Calculated properties

scheelite-type AsLaO4; HSE06; net magnetization 0.00 μ_B/atom
Si5O4Se6 (space group I-4); r2SCAN; net magnetization 0.00 μ_B/atom
Yb2Hf3O8 (space group P-1), (02-1) surface; r2SCAN (remark: perhaps lowered by a distortion); specific surface energy 1.18 J/m^2
AlPS (space group Pnma); r2SCAN; net magnetization 0.00 μ_B/atom
Ru3B (ruthenium boride) (space group P63/mcm), without spin polarization; r2SCAN; mass per unit volume 10.65 g cm⁻³; cohesive energy (E_coh) 6.20 eV/atom; density of states at the Fermi level 0.667 per eV per atom
NiP2S6Zn (space group C2); HSE06; calculated minimum direct energy gap 2.78 eV
CsMg4P3 (space group P4/mmm); HSE06; calculated minimum direct energy gap 2.10 eV
KY2AgO4 (potassium yttrium silver oxide) (space group P-3m1); r2SCAN (remark: or more); effective hole mass m_h* along the direction of largest mass 50 m0
BaBeO2 (barium beryllium oxide) (space group Cmcm); r2SCAN; formation energy from the elements -2.85 eV/atom
MnNb2O6 (manganese niobium oxide) (space group P21/c); r2SCAN; G 39 GPa; elastic modulus 104 GPa
intermetallic Ca3Mg8Rh4 (space group Fm-3m); r2SCAN; formation energy from the elements -0.37 eV/atom
ReAlGe (rhenium aluminum germanide) (space group P4/nmm); r2SCAN; G 161 GPa; elastic modulus 383 GPa
AsO5Ta (space group Pca21); r2SCAN; calculated minimum direct energy gap 4.29 eV
NaCu6Ta8O24 (space group Pm-3), (100) surface; r2SCAN; specific surface energy 1.15 J/m^2
Se2Te (space group P-3m1), scheme: MBD, parts: layers; HSE06+TS (on r2SCAN+rVV10's structures); HSE06+TS exfoliation energy 16.5 meV/Å^2
SrLaCuGaO5 (space group Cm); HSE06; calculated minimum direct energy gap 3.72 eV; calculated energy gap including spin-orbit interaction 2.99 eV
Mg2PdO4 (magnesium palladium oxide) (space group Cm); HSE06; calculated minimum direct energy gap 2.15 eV; calculated energy gap including spin-orbit interaction 1.90 eV
BaHf2SnS6 (barium hafnium tin sulfide) (space group Pmc21); HSE06; calculated minimum direct energy gap 1.47 eV
perovskite CrInO3(121) surface; r2SCAN+U; specific surface energy 1.54 J/m^2
LiAlO2 (lithium aluminum oxide) (space group I-42d); r2SCAN; formation energy from the elements -2.94 eV/atom; vs observed: LiAlO2 (phase not stated): formation enthalpy = -1188.7 kJ/mol (298 K)
La11Cr4ThN20 (space group P422); r2SCAN; calculated band gap 0.00 eV
intermetallic Ag3Zn(20-21) surface (space group P63/mmc); r2SCAN; specific surface energy 1.00 J/m^2
Al12Ba6O25 (space group C2); HSE06; calculated minimum direct energy gap 5.85 eV; calculated energy gap including spin-orbit interaction 5.85 eV
FeAl3O6 (space group R3), (11-20) surface; r2SCAN; specific surface energy 1.96 J/m^2